First-principles data

compound  space group  system  functional  result  experiment
pure-silica chabazite (SiO₂)  -  -  r2SCAN  density 1.51 g/cm³; energy above competing phases 21 meV/atom; cohesive energy 6.45 eV/atom  SiO2 (hexagonal quartz-like): density 2.65 g/cm³; SiO2 (α-quartz, P3121): cohesive energy 1857 kJ/mol (298 K, atomisation enthalpy at 25 °C)
monoclinic Ta₅In₃Lu₂O₂₀  P2/c  -  a learned potential, on a structure that the potential relaxed and DFT didn't  volume by a learned potential, on a structure that it relaxed and DFT didn't 12.08 Å³ per atom; formation energy by a learned potential, on a structure that it relaxed and DFT didn't -3.029 eV per atom; energy above rivals by a learned potential, on a structure that it relaxed and DFT didn't 9 meV per atom  -
monoclinic B₂CN₂  Pm  -  r²SCAN+rVV10  exfoliation energy 23.3 meV/Å²  -
trigonal Bi₄Y₂Se₉  P-3m1  -  r²SCAN+rVV10  net magnetic moment 0.00 μB per atom  -
orthorhombic V₃NbO₈  Immm  -  r²SCAN+U  net magnetic moment 0.33 μB per atom  -
triclinic ReFeF₇  P1  -  r²SCAN+U  net magnetic moment 0.00 μB per atom  -
Na4Fe2BeAs4  I-42m  transition: Néel  r²SCAN linear response  mean-field Néel temperature by linear response 1242 K; Curie-Weiss temperature by linear response -1201 K; magnon bandwidth by linear response 187 meV; magnon speed by linear response 77.2 km/s  -
tetragonal Ag₂Se (silver selenide)  P42₁2  -  r²SCAN+D4  density 7.25 g/cm³; energy above competing phases 31 meV/atom  Ag2Se (P212121): density 8 g/cm³
trigonal ordered Sr₀.₅Ca₀.₅  P-3m1  -  r²SCAN+rVV10  density 2.17 g/cm³; energy above competing phases 23 meV/atom; cohesive energy 2.07 eV/atom; states at Fermi level 0.73 per eV per atom  -
rhombohedral TiCaN₂  R-3m  -  r2SCAN  density 4.18 g/cm³; energy above competing phases 35 meV/atom; cohesive energy 5.69 eV/atom  -
monoclinic PdBaCl₆  C2/c  -  r²SCAN+rVV10  volume 26.6 Å³ per atom  -
tetragonal PdNiK₂F₆  P4/mmm  -  r²SCAN+U  net magnetic moment 0.00 μB per atom  -